Calculations on Mn3N [P6322, #182] (-1.6% biaxial strain in the (10-10) plane) with hybrid DFT (HSE06) yield a largest local magnetic moment (spin contribution) of 3.459 μB.
Calculations on PbHg4S3Se2 [Imm2, #44] with DFT (PBEsol) (remark: doubtful: the gap is so narrow that the bands may be crossed or inverted) yield a calculated min. direct gap of 0.088 eV.
With DFT (r2SCAN), we obtain for KLaIn2Cl6 [R3, #146] a calculated E_gap of 3.82 eV.
Calculations on TiO2(B) [C2/m] (+2.25% shear strain between [001] and [010]) with DFT (r2SCAN) (remark: doubtful) yield an orientationally averaged effective hole mass (harmonic average) of 3.784 m_0. As measured, unstrained TiO2 (anatase, I41/amd) has a hole mass of 0.8 m_e (298 K).
With MACE-MPA-0+D3(BJ) (machine-learned potential), we obtain for Sb2OS2 [C2/m, #12] an enthalpy of formation of -0.77 eV per atom.
With hybrid DFT (HSE06), we obtain for BaCu2TiS4 [I222] (at 4.5 GPa) an electron band mass of 0.77 m_0.
With hybrid DFT (HSE06), we obtain for SrPbBi2 [P4/mmm, #123] a cell volume per atom of 32.0 Å³ per atom.
Calculations on SrCa3Au4 [P3m1, #156] with hybrid DFT (HSE06) yield a C33 of 17.58 GPa, a C44 of 9.33 GPa, a ν_H of 0.358, a speed of sound (longitudinal, polycrystalline) of 2.390 km s⁻¹, an aggregate shear-wave velocity V_S of 1.124 km s⁻¹ and a Debye characteristic temperature from elastic data of 119.8 K.
Calculations on Na3VTe4 [I-43m] with DFT (PBEsol) yield a B_0 of 20 GPa.
Calculations on CoCuAl2 [P4/mmm, #123] (on the lattice of RuCuAl2) with DFT (r2SCAN) yield a net spin moment of 0.22 μ_B/atom.
With TASK, we obtain for FeNiSe4 [P21/c, #14] a net spin moment of 0.20 μ_B/atom.
Calculations on TiOsFeAl [F-43m] with DFT (r2SCAN) yield a density of states within about 0.2 eV of the Fermi energy of 0.662 states/eV per atom, a mean magnitude of the group velocity on the Fermi surface of 2.649 10⁵ m/s, a spin polarization near the Fermi level of -86.47 %, an arithmetic mean of the Voigt and Reuss shear moduli of 83.83 GPa, a modulus of elasticity (Hill average) of 221.5 GPa and a C11 of 297.5 GPa.
Calculations on SnHBr3 [P63] with rVV10 (remark: without LO-TO splitting) yield an ω_max(Γ) of 1884 cm-1.
Calculations on Ni3Rh3Al2 [Pmmm, #47] with hybrid DFT (HSE06) (remark: doubtful) yield an enthalpy of formation of -0.71 eV per atom.
With DFT (PBEsol), we obtain for IrMn7 [Fm-3m, #225] (remark: doubtful) a cell volume per atom of 11.1 Å³ per atom.
With sX-LDA, we obtain for Mn2CoInN [P4/mmm, #123] a net spin moment of 1.85 μ_B/atom.
With PET-MAD-S 1.6 (machine-learned potential), we obtain for γ-ZrH [P42/mmc] (+1.6% biaxial strain in the (001) plane, other dimensions held) a total energy per atom referenced to zero strain of 4.128 meV/atom and a ⟨σ_∥⟩ (tension positive) of 3.063 GPa.
With HISS+SOC, we obtain for AgAuNiSn [P3m1, #156] a density of states within about 0.2 eV of the Fermi energy of 0.220 states/eV per atom and a mean magnitude of the group velocity on the Fermi surface of 6.127 10⁵ m/s.
With GW (G₀W₀@PBE), we obtain for LaScAl2O6 [P4/mmm, #123] a calculated E_gap of 3.59 eV.
Calculations on Be2Sn2P3As [C2, #5] with vdW-DF2 (remark: without LO-TO splitting) yield an ω_max(Γ) of 502 cm-1.
With MACE-MPA-0 (machine-learned potential), we obtain for V4FeIr5 [P4/mmm, #123] a cell volume per atom of 13.8 Å³ per atom.
Calculations on ZnTiF6 [Fm-3m, #225] with DFT (PBEsol) yield an enthalpy of formation of -2.99 eV per atom.
Calculations on Ru5Pt2Si2Ge2 [P3m1] (at 20 GPa) with HSEsol yield a density of states within about 0.4 eV of the Fermi energy of 0.353 states/eV per atom.
Calculations on Tl2NaLaF6 [I4/m, #87] with DD-PBE0 yield a calculated min. direct gap of 6.528 eV.